{"formula": "polar o-phase (Pca21) Hf0.5Zr0.5O2 (011) film with 8 layers of metal ions and vacuum on both sides", "case": "polar c axis, layer-by-layer Hf/Zr ordering, coverage of 4 H2O on each face with 1 H⁺ relocated from the positive to the negative face, both per 37 Å²", "xc": "PBEsol on r²SCAN+rVV10 geometries", "remark": "not checked against measurements", "γ_surf (mean of both faces, relative to the crystal and free H2O at 0 K) [J m-2]": -0.58, "E − E_ref (ref.: bulk monoclinic P21/c with isolated H2O at 0 K) [meV per cation]": -115.0, "relative energy of the parent bulk polymorph, referenced to bulk monoclinic P21/c [meV per cation]": 55.2}